Calculated properties

Q: What does r2SCAN give for trigonal Nb2SSeTe2 (space group P3m1) (ordering with P3m1 symmetry, 27% of pairs unlike) (remark: doubtful: it includes the strain energy of another functional's geometry)?
A: The relative energy vs. the P3m1 ordering with 8% heteroatomic pairs is 11.81 meV per atom.